DFT results

Task: estimate the PBE0-D3(BJ)//ωB97X-D3(BJ) result for the gas-phase electron-impact dissociative ionization WCl5 + e⁻ → Cl⁺ + WCl4 + 2e⁻ (remark: not checked against measurements).
Answer: minimum energy thermochemically required for the reaction at 0 K 15.76 eV

Q: What does ωB97X-D3(BJ) give for gaseous InMe(AsH3)⁺ (doublet, cation of: (arsine)(methyl)indium)?
A: The interatomic distance d(In-C) is 2.187 Å, the interatomic distance d(In-As) is 2.832 Å and the bond angle ∠(As–In–C) is 108 °.

Q: What does r2SCAN+rVV10 give for silver (100) surface, bare before adsorption, with 3.0 × 10¹⁴ Cl atoms/cm² adsorbed (1.33 nm² cell)?
A: The mean net atomic charge (Bader) before modification, surface Ag that gains 1 added Cl neighbours is -0.02 e, the average Bader charge on surface Ag atoms with 1 added Cl, after surface modification is 0.13 e, the average initial length of the Ag–Ag back bonds left unbroken by the modification, for surface Ag atoms that bond to 1 added Cl is 2.870 Å and the mean d(Ag–Ag) of intact back bonds, post-modification, surface Ag with 1 added Cl is 2.880 Å.

Q: What does B2GP-PLYP-D3(BJ)//ωB97X-D3(BJ) give for electron-impact production of Br⁺ from gaseous AsBr with neutral As and 2 free electrons in the final state (remark: not checked against measurements)?
A: The minimum energy thermochemically required for the reaction at 0 K is 14.26 eV.